Computed values

| crystal | symmetry | case | functional | remark | result |
|---|---|---|---|---|---|
| NaNbO2 | P63/mmc | - | HSE06 | - | calculated band gap 2.30 eV |
| YAgPb | P-62m | (11-21) surface | PET-MAD, on structures that it relaxed and DFT didn't | on the YPb side of (11−21), nearest to Y | N2 dissociation final-state energy EFS (adjacent fragments, ML potential energies and geometries) -1.13 eV |
| Li2Ir | P6/mmm | - | GGA-PBE | - | ΔEf -0.20 eV per atom |
| CCH/CN/H-terminated 3C-SiC(111) (1:1:1 site ratio, C face, ε = +0.8%) | - | - | GGA-PBEsol | counted from the hydrogen-terminated face | additional surface stress -0.752 N/m |